Calculated properties

[r²SCAN] intermetallic MgCrIr₂ (space group P4/mmm, tetragonal): elastic tensor component C11 = 291 GPa, elastic tensor component C12 = 169 GPa, elastic tensor component C13 = 137 GPa, elastic tensor component C33 = 277 GPa, elastic tensor component C44 = 151 GPa, elastic tensor component C66 = 146 GPa
[r2SCAN+rVV10] Si₂Se (space group Cmcm, orthorhombic): elastic tensor component C11 = 132 GPa, elastic tensor component C12 = 12.7 GPa, elastic tensor component C13 = 9.2 GPa, elastic tensor component C22 = 39.6 GPa, elastic tensor component C23 = 23.7 GPa, elastic tensor component C33 = 160 GPa
[r²SCAN] intermetallic La₈YMg₂ (space group C2/m, monoclinic): elastic tensor component C46 = 6.9 GPa
[r²SCAN] Pd2Pt3Cu3 (space group C2/m): elastic tensor component C46 = 1.4 GPa
[r²SCAN] intermetallic Sc₂Rh₃Sn₂ (space group R3m, rhombohedral): elastic tensor component C11 = 242 GPa, elastic tensor component C12 = 102 GPa, elastic tensor component C13 = 93.8 GPa, elastic tensor component C33 = 226 GPa, elastic tensor component C44 = 70.5 GPa, elastic tensor component C14 = 4.9 GPa
[r²SCAN] intermetallic Mg₂Pd₂Zn₃ (space group C2/m, monoclinic): elastic tensor component C46 = -12.5 GPa
[r²SCAN] intermetallic Y₂NiPt (space group Amm2, orthorhombic): elastic tensor component C44 = 34.3 GPa, elastic tensor component C55 = 43.4 GPa, elastic tensor component C66 = 30.1 GPa
[r2SCAN+rVV10] SrY2Se3 (space group Immm): elastic tensor component C44 = 25.0 GPa, elastic tensor component C55 = 83.2 GPa, elastic tensor component C66 = 25.3 GPa
[r²SCAN] Hf3In (space group Pm-3m): elastic tensor component C11 = 170 GPa, elastic tensor component C12 = 79.6 GPa, elastic tensor component C44 = 87.5 GPa
[r2SCAN+rVV10] K₂NaGaP₂ (potassium sodium gallium phosphide) (space group Ibam, orthorhombic): elastic tensor component C11 = 47.0 GPa, elastic tensor component C12 = 18.5 GPa, elastic tensor component C13 = 11.1 GPa, elastic tensor component C22 = 48.8 GPa, elastic tensor component C23 = 18.9 GPa, elastic tensor component C33 = 67.4 GPa
[r²SCAN] intermetallic Ni₂MnGa (space group I4/mmm, tetragonal): elastic tensor component C11 = 256 GPa, elastic tensor component C12 = 75.1 GPa, elastic tensor component C13 = 159 GPa, elastic tensor component C33 = 204 GPa, elastic tensor component C44 = 123 GPa, elastic tensor component C66 = 84.5 GPa
[r²SCAN] intermetallic Ca₃MgIn₂ (space group Cmmm, orthorhombic): elastic tensor component C11 = 75.1 GPa, elastic tensor component C12 = 0.2 GPa, elastic tensor component C13 = 26.8 GPa, elastic tensor component C22 = 74.4 GPa, elastic tensor component C23 = 28.3 GPa, elastic tensor component C33 = 47.6 GPa